TiAl3O6 [#146] was studied in PBEsol, where its formation energy per atom equals -3.0 eV/atom. In4AlAsSb4 [#166] was studied in SCAN (remark: doubtful: it includes the strain energy of another functional's geometry), where its formation energy per atom equals 0.0 eV/atom. HfCoPdSi2 [Cmme] was studied in r²SCAN, where its formation energy per atom equals -0.7 eV/atom. Within MACE-MPA-0 (machine-learned potential), OsFe5Pt2 [Cmmm] is found to have a formation energy per atom of 0.0 eV/atom. LaYO3 [P3m1] was studied in PBE, where its formation energy per atom equals -3.5 eV/atom. Within WC, W4MoN5 [#187] (remark: doubtful: it includes the strain energy of another functional's geometry) is found to have a formation energy per atom of -0.3 eV/atom. Pd3AgCoIn [#156] was studied in PBEsol, where its formation energy per atom equals -0.1 eV/atom. As measured, WS2 (P63/mmc) has a formation enthalpy of -62 kcal/mol (298 K). Within PBEsol, WS2 [#136] is found to have a formation energy per atom of -0.5 eV/atom.